First-principles data

We ran DFT-r2SCAN on RhSbTe(100) surface (Pnma) and found that its work function is 4.89 eV. We ran DFT-r2SCAN on IrRuY2(111) surface (Fm-3m) and found that its work function is 3.41 eV. When Ru2ThGe2(103) surface (I4/mmm) is calculated with DFT-r2SCAN, the work function is 4.09 eV. When α-moly disilicide(110) surface is calculated with DFT-r2SCAN, the work function is 4.09 eV. Experimentally, MoSi2 (I4/mmm) has a work function of 4.5 eV (approximate mid-value of reported values). When the (111) surface of Co2AlB2 (Cmmm) is calculated with DFT-r2SCAN, the work function is 4.98 eV. When IrGe2(110) surface (Fm-3m) is calculated with DFT-r2SCAN, the work function is 4.74 eV. When ZnFe5(110) surface (P4/mmm) is calculated with DFT-r2SCAN, the work function is 4.79 eV. We ran DFT-r2SCAN on Pb2PtPd4Hf(001) surface (I4/mmm) and found that its work function is 4.20 eV.